Calculated properties

| formula | symmetry | system | theory | remark | result |
|---|---|---|---|---|---|
| Ca3BPO3 | P63/mmc | Ge substituting for B, 1 in 6 | AM05 | - | net spin magnetization integrated over the cell 1 μ_B; maximum site-projected spin moment 0.256 μ_B |
| zircon-type ZrSiO4 | - | Li dopant on a Si site, substitution level 1/6 | LDA | - | net spin magnetization integrated over the cell 3 μ_B; maximum site-projected spin moment 0.527 μ_B |
| Li2O (lithium oxide) | Pnma, no. 62 | Pd dopant on a Li site (3-fold site), 12.5% Pd substitution | MGGAC | - | net spin magnetization integrated over the cell 1 μ_B; maximum site-projected spin moment 0.805 μ_B |
| BaCu2O2 (barium copper oxide) | I41/amd, no. 141 | Rh dopant on a Cu site, substitution level 1/12 | PBEsol+SOC | doubtful: the moment doesn't fit the electron count, so bands are partly filled on this k-mesh | net spin magnetization integrated over the cell 1.865 μ_B; maximum site-projected spin moment 1.097 μ_B; maximum magnitude of the site-projected orbital moment 0.293 μ_B |
| ZrGe2O6 | C2/c, no. 15 | Sc dopant on a Zr site, substitution level 1/4 | PBEsol | - | net spin magnetization integrated over the cell 1 μ_B; maximum site-projected spin moment 0.181 μ_B |
| RbSiH3 | P21/m | neutral H vacancy (site 2 of 2), 30-atom cell | r²SCAN | - | net spin magnetization integrated over the cell 1 μ_B; maximum site-projected spin moment 0.059 μ_B |
| fergusonite YNbO4 | C2/c, no. 15 | K dopant on an Y site, substitution level 1/4 | PBEsol | - | net spin magnetization integrated over the cell 2 μ_B; maximum site-projected spin moment 0.284 μ_B |
| Ba2LaRuO6 (barium lanthanum ruthenium oxide) | R-3, no. 148 | Ga dopant on a Ru site, substitution level 1/4 | r2SCAN+rVV10 | not the ground state | net spin magnetization integrated over the cell 7 μ_B; maximum site-projected spin moment 1.568 μ_B |
| Na4CoO4 (sodium cobalt oxide) | P-1, no. 2 | neutral vacant O site (site 3 of 4), simulation box of 36 atoms | r²SCAN | not the ground state | net spin magnetization integrated over the cell 18 μ_B; maximum site-projected spin moment 3.005 μ_B |
| Na2SrThTe4 (sodium strontium thorium telluride) | P2/m, no. 10 | Cl dopant on a Te site (next to 3 Na, 1 Sr and 2 Th), substitution level 1/16 | PBEsol | doubtful | net spin magnetization integrated over the cell 0.111 μ_B; maximum site-projected spin moment 0.024 μ_B |
| Ruddlesden-Popper Sr2TiO4 | I4/mmm, no. 139 | Br dopant on an O site (next to 1 Ti), substitution level 1/20 | PBEsol | doubtful | net spin magnetization integrated over the cell 0.111 μ_B; maximum site-projected spin moment 0.016 μ_B |
| In4Al2NP5 | Pm, no. 6 | Ge dopant on a P site (site 4 of 5), substitution level 1/10 | r²SCAN | doubtful: the moment doesn't fit the electron count, so bands are partly filled on this k-mesh | net spin magnetization integrated over the cell 0.641 μ_B; maximum site-projected spin moment 0.150 μ_B |
| wurtzite ZnSe | - | Si dopant on a Se site, substitution level 1/18 | r²SCAN | - | net spin magnetization integrated over the cell 2 μ_B; maximum site-projected spin moment 0.468 μ_B |
| Y2Sc2GaN5 (yttrium scandium gallium nitride) | R3m, no. 160 | neutral vacant Y site (site 2 of 2), simulation box of 30 atoms | r²SCAN | doubtful: the moment doesn't fit the electron count, so bands are partly filled on this k-mesh | net spin magnetization integrated over the cell 2.32 μ_B; maximum site-projected spin moment 0.344 μ_B |
| AgHg2I5 (silver mercury iodide) | P1, no. 1 | neutral I self-interstitial, simulation box of 32 atoms | PBEsol | - | net spin magnetization integrated over the cell 1 μ_B; maximum site-projected spin moment 0.185 μ_B |
| Mn-Co-Al compound Mn2CoAl | F-43m, no. 216 | Ge dopant on a Mn site (next to 4 Co and 4 Mn), substitution level 1/16 | AK13 | - | net spin magnetization integrated over the cell 61.01 μ_B; maximum site-projected spin moment 3.707 μ_B |